Simulation summary

Ga6AsSb5 (Pmm2)
functional: DFT-r2SCAN
bulk modulus: 57 GPa